Calculated properties

MS2 predicts that RuCoNiSi6 [Imm2] has a density of states within about 0.2 eV of the Fermi level of 0.321 states/eV per atom.
PBEsol gives Sr2InVS6 [No. 25] (at 2 GPa) a longest distance from V to its first shell of neighbours of 2.387 Å and a change in volume of -3.889 %.
PBEsol gives SrMn2As2 [No. 164] (spins alternating (11-20) planes) a density of 5.389 g/cm³ and a mean distance to the nearest neighbour of 2.586 Å.
LDA predicts that VRuO4 [No. 65] (on the lattice of NbRuO4) has a mean distance to the nearest neighbour of 1.964 Å and a mean distance from the V site to its 6 nearest neighbours of 1.966 Å.